Simulation summary

HSE run on Mg2GeSe4 in I-42m finished: softest optical mode frequency at q = 0 (negative if unstable) = 64.58 1/cm